DFT-PBEsol run on B4NP2As (space group Cm) finished: formation enthalpy = -0.25 eV/atom
hybrid DFT (HSE06) run on CaLaCdCu (space group F-43m) (remark: doubtful: it includes the strain energy of another functional's geometry) finished: formation enthalpy = -0.22 eV/atom
DFT (r2SCAN) run on V6CuNi (space group Pm-3) finished: formation enthalpy = -0.07 eV/atom
DFT-PBEsol run on Ba2TlVO6 (space group Fm-3m) finished: formation enthalpy = -2.29 eV/atom